DFT results

formula & symmetry & theory & magnetic moment per atom [μB per atom] \\
\hline
NaAc₂FeSe₆ & No. 225 & r2SCAN meta-GGA & 0.32 \\